[MACE-MPA-0 (machine-learned potential)] MgBiO3 in R-3, +2% biaxial strain in the (10-10) plane: E_strain = 7.533 meV/atom, half-trace of the in-plane stress tensor (compression negative) = 4.243 GPa